formula	symmetry	theory	remark	result
hexagonal Zr5PdSb3	P6_3/mcm	r2SCAN	-	mean interband ε2 from 800 to 2500 nm 37
Rb(H2Se)(SeH)	Cmc21	r2SCAN+rVV10 shifted to the HSE06 gap	-	refractive index at long wavelengths 1.88; electronic permittivity 3.54; refractive index at 589 nm 1.95; birefringence at long wavelengths 0.037; birefringence at 589 nm 0.035; Abbe number 18
IrBi2	Pnnm	r2SCAN+rVV10	-	plasma frequency 4.01 eV; rms Fermi velocity 6.56 ×10⁵ m/s; resistivity times mean free path 20.9 ×10⁻¹⁶ Ω m²; lowest plasma frequency 3.43 eV; highest plasma frequency 4.45 eV; resistivity times mean free path along best axis 16.7 ×10⁻¹⁶ Ω m²
trigonal Rb3NaHg2H8	P-3m1	r2SCAN + SOC	-	valence spin splitting 0.00 meV; valence spin splitting coefficient α 0.00 eV Å; conduction spin splitting 0.00 meV; conduction spin splitting coefficient α 0.00 eV Å
orthorhombic Ti3NbIr2	Cmmm	r2SCAN	-	shear modulus 96.4 GPa; Young's modulus 251 GPa; Poisson ratio 0.30; density 11.2 g/cm³; hydrostatic bulk modulus 208 GPa; universal anisotropy index 0.07
Ca8Zn3CoSi8O28	P-4	r2SCAN+U	-	electron density of states mass 0.38 m_e; effective density of conduction states at 300 K 6e+18 per cm³; distance to the next conduction band of its spin 0.61 eV; distance to the conduction bottom of the other spin 0.02 eV; hole density of states mass 10 m_e; effective density of valence states at 300 K 8.5e+20 per cm³
tetragonal AgInSiS4	I-4	r2SCAN	-	mean Bader basin volume (Ag) 22.0 Å³; mean Bader basin volume (In) 18.9 Å³; mean Bader basin volume (Si) 5.8 Å³; mean Bader basin volume (S) 30.7 Å³
monoclinic Zr3C2	C2/m	r2SCAN	-	elastic constant (C44) 92.2 GPa; elastic constant (C55) 101 GPa; elastic constant (C66) 115 GPa; elastic constant (C15) 9.3 GPa; elastic constant (C25) -4.1 GPa; elastic constant (C35) 1.7 GPa
hexagonal barium titanium trisulfide	P6_3/mmc	r2SCAN	elastically unstable	elastic constant (C11) 88.8 GPa; elastic constant (C12) 33.2 GPa; elastic constant (C13) 17.9 GPa; elastic constant (C33) 130 GPa; elastic constant (C44) -4.9 GPa
Ta2Ir2AlSb	I-42d	r2SCAN	-	bulk over shear modulus 2.28; longitudinal sound speed 4.92 km/s; transverse sound speed 2.59 km/s; mean sound speed 2.89 km/s; Debye temperature 323 K; minimum lattice thermal conductivity 0.79 W/(m K)
monoclinic La3Ag4Sn2	C2/m	r2SCAN	-	shear modulus 29.4 GPa; Young's modulus 75.7 GPa; Poisson ratio 0.29; density 7.58 g/cm³; hydrostatic bulk modulus 53.7 GPa; universal anisotropy index 0.60
monoclinic Y3TeBr7	Cm	r2SCAN+rVV10	-	mean Bader charge (Y) 2.03 e; mean Bader charge (Te) -1.11 e; mean Bader charge (Br) -0.71 e